We ran r²SCAN+rVV10 on Sc:HfO2 in the antipolar Pbca phase, 12.5 cation% Sc, with compensating V_O on 3.12% of O sites (+2% biaxial strain relative to the polar phase's (001) plane, lowest-energy orientation for this phase, one Hf28Sc4O62 SQS cell) and found that its effective coordination number (ECN) of Sc is 6.3, its mean bond length at Sc sites is 2.155 Å, its effective coordination number (ECN) of Hf is 6.6, its mean bond length at Hf sites is 2.133 Å, its effective coordination number (ECN) of O is 3.4 and its mean bond length at O sites is 2.135 Å.